Task: estimate the r2SCAN meta-GGA result for In3Sn (space group C2/m).
Answer: density of states at the Fermi level with spin-orbit coupling 0.46 per eV per atom

Task: estimate the r2SCAN+rVV10 result for Cs2KTl2Br7 (space group I4/mmm).
Answer: density of states at the Fermi level with spin-orbit coupling 0.19 per eV per atom